fcc Cu by r2SCAN meta-GGA => λ⟨ω²⟩ (r2SCAN, with any SOC correction) 55 meV², logarithmic average phonon frequency ω_log in r2SCAN, including any spin-orbit correction 18.7 meV
NbB₂ (No. 166) by r2SCAN meta-GGA => λ⟨ω²⟩ (r2SCAN, with any SOC correction) 329 meV², logarithmic average phonon frequency ω_log in r2SCAN, including any spin-orbit correction 34.6 meV
HfTe₃ (No. 11) by Eliashberg theory (on r²SCAN's linear response, with PBEsol's spin-orbit correction) => λ⟨ω²⟩ (r2SCAN, with any SOC correction) 89 meV², logarithmic average phonon frequency ω_log in r2SCAN, including any spin-orbit correction 9.9 meV
Ti2GeSi3 (C2221) by r2SCAN meta-GGA => λ⟨ω²⟩ (r2SCAN, with any SOC correction) 319 meV², Allen–Dynes logarithmic average frequency 27.5 meV
TiZn2In (P4/mmm) by r2SCAN meta-GGA => λ⟨ω²⟩ (r2SCAN, with any SOC correction) 81 meV², logarithmic average phonon frequency ω_log in r2SCAN, including any spin-orbit correction 16.9 meV
CsTi3Bi5 (P6/mmm) by Eliashberg theory (on r²SCAN's linear response, with PBEsol's spin-orbit correction) => λ⟨ω²⟩ (r2SCAN, with any SOC correction) 145 meV², logarithmic average phonon frequency ω_log in r2SCAN, including any spin-orbit correction 12.0 meV
CoNi₃Si₈ (No. 221) by r2SCAN meta-GGA => λ⟨ω²⟩ (r2SCAN, with any SOC correction) 177 meV², logarithmic average phonon frequency ω_log in r2SCAN, including any spin-orbit correction 24.9 meV
ScGeTe₃ (No. 11) by Eliashberg theory (on r²SCAN's linear response, with PBEsol's spin-orbit correction) => λ⟨ω²⟩ (r2SCAN, with any SOC correction) 70 meV², logarithmic average phonon frequency ω_log in r2SCAN, including any spin-orbit correction 8.0 meV
Ni₄Si (No. 87) by r2SCAN meta-GGA => λ⟨ω²⟩ (r2SCAN, with any SOC correction) 110 meV², Allen–Dynes logarithmic average frequency 22.0 meV
Ba₃Nb₄O₁₂ (No. 229) by r2SCAN meta-GGA => λ⟨ω²⟩ (r2SCAN, with any SOC correction) 493 meV², logarithmic average phonon frequency ω_log in r2SCAN, including any spin-orbit correction 39.1 meV
Pd3S (Cmcm) by r2SCAN meta-GGA => λ⟨ω²⟩ (r2SCAN, with any SOC correction) 72 meV², logarithmic average phonon frequency ω_log in r2SCAN, including any spin-orbit correction 12.6 meV
full-Heusler ScNi₂Sn by Eliashberg theory (on r²SCAN's linear response, with PBEsol's spin-orbit correction) => λ⟨ω²⟩ (r2SCAN, with any SOC correction) 91 meV², logarithmic average phonon frequency ω_log in r2SCAN, including any spin-orbit correction 11.9 meV
Ca₃MgO (No. 221) by r2SCAN meta-GGA => λ⟨ω²⟩ (r2SCAN, with any SOC correction) 90 meV², Allen–Dynes logarithmic average frequency 18.3 meV
Ca₂Mg₃In (No. 166) by r2SCAN meta-GGA => λ⟨ω²⟩ (r2SCAN, with any SOC correction) 97 meV², logarithmic average phonon frequency ω_log in r2SCAN, including any spin-orbit correction 14.2 meV
NiSn3 (P63/m) by Eliashberg theory (on r²SCAN's linear response, with PBEsol's spin-orbit correction) => λ⟨ω²⟩ (r2SCAN, with any SOC correction) 66 meV², logarithmic average phonon frequency ω_log in r2SCAN, including any spin-orbit correction 8.7 meV